First-principles data

At the PBE level, trigonal Ga3PAs2 in P3m1 shows a CBM effective mass of 0.04 m₀.
At the PBEsol level, trigonal ordered Mg0.75Hg0.25S in P3m1 (same cell size and shape as Cd3HgS4) shows a CBM effective mass of 0.18 m₀.
At the GLLB-SC level, orthorhombic ordered In0.25Al0.75Sb in Amm2 (remark: doubtful) shows a CBM effective mass of 0.16 m₀.
According to LDA, monoclinic Al4GeO8 in C2/m has a CBM effective mass of 0.42 m₀.
At the PBE level, monoclinic CuScSi2O6 in C2/c shows a CBM effective mass of 0.79 m₀.
At the LAK level, a sheet of WMo3SSe7 (-2% biaxial strain in its plane) shows a CBM effective mass of 0.61 m₀.
According to r²SCAN, Sr2AlNbO6 in P4/mmm (+0.75% uniaxial strain along [100]) (remark: doubtful) has a CBM effective mass of 0.43 m₀.
At the GLLB-SC level, NaAlTe2 in I4/mcm (-1% biaxial strain in the (001) plane) shows a CBM effective mass of 0.32 m₀.